Computed values

Within r²SCAN, N on O's site next to Si on La's site in hexagonal La2O3 (P-3m1) (charge -2, at a 6-fold site of O, C1 but nearly Cs symmetry, local vibrational mode: the 2nd highest of 3, mainly a stretch of O-Si) (remark: its lab check passed, but had no case like this) is found to have an isotope shift of the harmonic wavenumber (³⁰Si in place of ²⁸Si at the defect's Si) of -6.7 cm-1 and an isotope shift of the harmonic wavenumber (¹⁸O in place of ¹⁶O at an O 1.76 Å from the defect's Si) of -17.8 cm-1.

C on S's site next to C on S's site in 2H-WS2 (P63/mmc) (2H polytype, at the measured lattice, charge -2, D3h symmetry, local vibrational mode: the 2nd highest of 5, shared by the defect's C and C, 2-fold degenerate) was studied in r²SCAN, where its isotope shift of the harmonic wavenumber (¹³C in place of ¹²C at both of the defect's C) equals -28.2 cm-1.

A complex of a vacant copper site and an interstitial hydrogen atom in Cu2O (Pn-3m, cubic) (charge 0, C3v symmetry, local vibrational mode: the 3rd highest of 5, mostly of atoms other than the defect's H, in a phonon gap) was studied in r²SCAN (remark: its lab check passed, but had no case like this; may depend on the cell's size and k-points), where its isotope shift of the harmonic wavenumber (D in place of the defect's H) equals -6.6 cm-1 and its harmonic H/D wavenumber ratio (D in place of the defect's H) equals 1.014.

B on Ga's site next to interstitial N in wurtzite GaN (P63mc) (charge +2, Cs symmetry, local vibrational mode: the 11th highest of 11, in a phonon gap) was studied in r²SCAN (remark: its lab check passed, but had no case like this), where its isotope shift of the harmonic wavenumber (¹⁵N in place of ¹⁴N at the defect's N) equals -2.7 cm-1 and its isotope shift of the harmonic wavenumber (¹⁰B in place of ¹¹B at the defect's B) equals 1.7 cm-1.

A complex of a boron substitutional on gallium and an interstitial hydrogen atom in GaAs (charge +1, Cs symmetry, local vibrational mode: the highest of 6, mainly a stretch of As-H) was studied in r²SCAN (remark: the structure may be metastable in r2SCAN; rough, as the stretch pulls hard on its neighbours), where its isotope shift of the harmonic wavenumber (D in place of the defect's H) equals -582.2 cm-1 and its harmonic H/D wavenumber ratio (D in place of the defect's H) equals 1.407.

A complex of an aluminum substitutional on germanium and a silicon substitutional on germanium in α-quartz GeO2 (P3121, trigonal) (charge -1, C1 symmetry, local vibrational mode: the 8th highest of 11, in a phonon gap) was studied in r²SCAN (remark: its lab check passed, but had no case like this), where its isotope shift of the harmonic wavenumber (³⁰Si in place of ²⁸Si at the defect's Si) equals -2.2 cm-1.

C on O's site next to Sc on Hf's site in HfO2 (Pca21) (charge +3, at a 3-fold site of O, C1 symmetry, local vibrational mode: the 3rd highest of 3) was studied in r²SCAN (remark: its lab check passed, but had no case like this; may lie within the host's longitudinal optical band), where its isotope shift of the harmonic wavenumber (¹³C in place of ¹²C at the defect's C) equals -4.7 cm-1.

Within r²SCAN, a complex of a nitrogen substitutional on phosphorus and an oxygen substitutional on phosphorus in GaP (charge +1, Cs symmetry, local vibrational mode: the 5th highest of 6) (remark: may lie within the host's longitudinal optical band) is found to have an isotope shift of the harmonic wavenumber (¹⁸O in place of ¹⁶O at the defect's O) of -17.5 cm-1.